Computed values

GGA-PBE run on In8Te4Se3S (P3m1) (remark: doubtful: the gap is so narrow that the bands may be crossed or inverted) finished: calculated smallest direct gap = 0.077 eV
r²SCAN+rVV10 run on Mo4SSe4Te3 (#156), biaxially strained by +1% in the (0001) plane finished: atomic volume = 22.4 A^3/atom
GGA-PBE run on BST50 (#123), -0.5% axial strain in the [001] direction finished: unit-cell edge length a = 3.993 angstrom, lattice parameter c = 7.932 angstrom, crystallographic density Dx = 5.470 g cm⁻³, ⟨dNN⟩ = 2.143 angstrom, minimum first-shell coordination distance d_min of Ba = 2.824 angstrom, maximum first-shell Ba–neighbour separation r_max = 2.863 angstrom
RPBE run on TaW2Re (#216) (remark: doubtful) finished: density of electronic states g(E) within roughly 0.2 eV on either side of the Fermi level = 0.428 states/eV per atom
LDA run on ZrSi (Cmcm) finished: density of electronic states g(E) within roughly 0.4 eV on either side of the Fermi level = 0.454 states/eV per atom
rev-vdW-DF2 run on Rh2Au2CTe (#99) (remark: doubtful) finished: density of electronic states g(E) within roughly 0.2 eV on either side of the Fermi level = 0.434 states/eV per atom
PBE+U run on KCr4V3O12 (#148) finished: net spin moment = 0.80 μB/atom
r²SCAN run on HfSiCSn (R3m), at 3 GPa finished: density of electronic states g(E) within roughly 0.2 eV on either side of the Fermi level = 0.365 states/eV per atom
PET-OMat-S (machine-learned potential) run on TiNbAl4 (F222) finished: atomic volume = 16.7 A^3/atom
PET-OMat-S+D3(BJ) (machine-learned potential) run on W3MoSe8 (Imm2), -4.5% biaxial strain in the (010) plane finished: atomic volume = 18.7 A^3/atom
GGA-PBE run on ordered Ga0.5Al0.5N (#156) finished: atomic volume = 11.2 A^3/atom
GGA-PBE run on YBaCuFeO5 (P4mm), -0.5% biaxial strain in the (001) plane finished: density of electronic states g(E) within roughly 0.2 eV on either side of the Fermi level = 0.187 states/eV per atom, largest atomic spin magnetic moment = 3.284 Bohr magnetons, strain-induced change in total energy = 0.721 meV atom⁻¹
rVV10 run on GeSb2S4 (R3m), -0.5% uniaxial strain along [0001] finished: atomic volume = 24.2 A^3/atom
GGA-PBEsol run on tetragonal perovskite SRO (#140) finished: density of electronic states g(E) within roughly 0.2 eV on either side of the Fermi level = 0.547 states/eV per atom, spin polarisation near the Fermi level = -18.72 %, largest atomic spin magnetic moment = 1.094 Bohr magnetons [expt.: SrRuO3 (perovskite, Pnma): ordered moment = 1.4 μB (for Ru, neutron diffraction)]
Stillinger-Weber (force field) run on ordered Cd0.5Zn0.5S (#156), biaxially strained by -1% in the (11-20) plane finished: wavenumber of the lowest-lying optical phonon at the Brillouin zone centre (negative if imaginary) = 103.7 cm⁻¹
GGA-PBEsol run on YGa2N3 (P21/m) finished: calculated band-gap energy = 1.16 eV
GGA-PBEsol run on ScAlO3 (R-3), R3 order with 57% unlike pairs finished: crystallographic density Dx = 3.977 g cm⁻³, ⟨dNN⟩ = 1.922 angstrom [expt.: ScAlO3 (perovskite, Pnma): density = 4.28 g/cm³]
GGA-PBE run on Ga2NP (#115) finished: VRH shear modulus G = 64.95 GPa, polycrystalline Young's modulus (Hill) = 161.9 GPa, elastic stiffness c11 = 206.4 GPa, elastic stiffness c12 = 38.91 GPa, elastic stiffness c13 = 76.19 GPa, elastic stiffness c33 = 161.0 GPa
GGA-PBEsol run on Mg10TlIn (C2) finished: formation energy = -0.05 eV per atom
rigid-ion Morse (force field) run on Ba2ZrTiO6 (#99), biaxially strained by -1% in the (110) plane (remark: doubtful) finished: atomic volume = 13.6 A^3/atom
MACE-MPA-0 (machine-learned potential) run on TiTaSi2 (#166), biaxially strained by -1% in the (0001) plane finished: strain-induced change in total energy = 1.644 meV atom⁻¹, avg. in-plane stress (+ = tension) = -1.612 GPa
r²SCAN run on breithauptite (nickel antimonide), biaxially strained by +2% in the (0001) plane finished: density of electronic states g(E) within roughly 0.2 eV on either side of the Fermi level = 0.527 states/eV per atom, average Fermi velocity = 5.941 10⁵ m/s, strain-induced change in total energy = 9.185 meV atom⁻¹, avg. in-plane stress (+ = tension) = 4.026 GPa
r²SCAN run on Ge2ScSbTe5 (#8) finished: average of the 6 shortest interatomic distances from the Sc site = 2.972 angstrom
GGA-PBE run on KTaO2S (P4/mmm), at 20 GPa finished: unit-cell edge length a = 3.911 angstrom, lattice parameter c = 4.706 angstrom, crystallographic density Dx = 6.553 g cm⁻³, ⟨dNN⟩ = 2.197 angstrom, minimum first-shell coordination distance d_min of Ta = 1.956 angstrom, maximum first-shell Ta–neighbour separation r_max = 1.956 angstrom